DFT results

| crystal | space group | theory | result |
|---|---|---|---|
| Bi1 Co1 Sb1 | P2$_1$/c | GGA-PBE | largest spin moment on one atom 0.000 μB |
| ordered Si$_{0.5}$Sn$_{0.5}$ | Imm2 | HSE06 hybrid DFT | theoretical band gap 0.5 eV |